Simulation summary

[r2SCAN+rVV10] bare Si(100), with buckled dimers (p(2×2)), Si atom (in H8NSi3; bonded to 3 H and N; Si-N 1.75 Å) of reacted trisilylamine (split into H8NSi3 (on Si) and H (on Si)), coverage 0.85 per nm² (remark: other products may be lower): silicon–hydrogen bond length = 1.48 Å, height h above the top non-H atom of the adsorbate-free slab = 3.7 Å